Simulation summary

PET-MAD-S 1.6 (machine-learned potential) gives monoclinic Pt4 S1 Se6 Te1 (space group No. 6) (remark: doubtful: it includes the strain energy of another functional's geometry) an energy of mixing from Pt2SSe3 and Pt2TeSe3 in the P2/m structure of 6.082 meV/atom.